DFT results

We ran LDA on Hf1 N2 Ta1 (P-6m2) (remark: doubtful: it includes the strain energy of another functional's geometry) and found that its formation energy is -2.05 eV/atom.
We ran PBEsol on the Cu1 Fe1(110) surface (P4/mmm) (film thickness 5.2 Å) and found that its magnetic moment is 1.43 μB/atom.
When ordered Ba0.5Sr0.5Hf0.5Ti0.5O3 (I-4) is calculated with PBE (remark: doubtful: the cell and its end members may not have kept one structure), the energy of mixing from BaSrHf2O6 and BaSrTi2O6 in the I-42m structure is 5.858 meV/atom.
We ran LDA on As1 Cu1 N2 (I-42d) and found that its volume is 10.8 Å³/atom.
When a neutral Li monovacancy (V_Li) (14-fold site) in Bi2 Li3 Y1 (P-3m1) (calculated in a cell of 36 atoms) is calculated with PBE (remark: doubtful), the density of states within about 0.4 eV of the Fermi level is 0.107 states/eV per atom.
When wurtzite SnC (P63mc) is calculated with SevenNet-l3i5 (machine-learned potential), the volume is 16.2 Å³/atom.
When a sheet of Ti3GeS4Se4 is calculated with LDA, the density of states within about 0.4 eV of the Fermi level is 0.252 states/eV per atom.
When the ordered Ge0.5Si0.5O2(010) surface (P21/c) (film thickness 10.9 Å) is calculated with PBEsol, the ionization potential is 8.24 eV.
When the Bi2 O1 Sr4(100) surface (I4/mmm) (film thickness 10.1 Å) is calculated with PBEsol (remark: doubtful: it includes the strain energy of another functional's geometry), the surface energy is 0.82 J/m2.
When the Al1 In6(100) surface (C2/m) (film thickness 5.8 Å) is calculated with r²SCAN, the work function is 4.05 eV.
We ran AM05 on HfSiO4 (I41/amd) and found that its calculated band gap is 5.35 eV. When HfSiO4 (amorphous) is measured, the band gap is 6.0 eV.
When substitutional Bi on the Se site (Bi_Se) (next to 3 Sn) in Se4 Sn1 Ti1 (P-3m1) (with 6.25% bismuth) is calculated with LDA, the density of states within about 0.4 eV of the Fermi level is 0.353 states/eV per atom.